Crystal	Symmetry	System	Method	Substitution energy [eV]
monoclinic Al1 O4 W1	C2/m, monoclinic	vanadium-on-W substitution, substituted fraction x = 1/6	HSE06	-1.4